{"compound": "α-cristobalite SiO2(101) surface with 4.9 single silanol groups/nm²", "system": "reaction O-Ta(NMe2)4* + H2O + H2O → O-Ta(NMe2)3(OH)* + HNMe2 + H2O (co-reactant's ligand exchange; following O-H* + Ta(NMe2)5 → O-Ta(NMe2)4* + HNMe2; the grafted Ta is bonded to one O of the surface), 1.63 nm² supercell", "method": "r2SCAN+rVV10", "remark": "charges from the smooth valence density", "net Bader charge of the reacting Ta at the TS [e]": 2.73, "net Bader charge of the reacting N at the TS [e]": -1.24}